Computed values

Crystal & Case & Method & Remark & Electron affinity (from the bulk band edge, mean of both faces) [eV] \\
\hline
a free-standing (010) film of 6 cation layers cut from monoclinic (P21/c) Hf0.5Zr0.5O2 & Hf and Zr in alternate planes, 1×2 cell, bare & one-shot HSE06 on r2SCAN+rVV10 orbitals and geometries & not checked against measurements; the k-mesh can miss a band edge & 3.45 \\